Simulation summary

At the DFT (r2SCAN) level, tetragonal PdAuPb4 (I422, no. 97) (remark: doubtful: the cell and its end members may not have kept one structure) shows a PdPb2–AuPb2 mixing energy (I4/mcm endmembers as reference) of 9.694 meV per atom.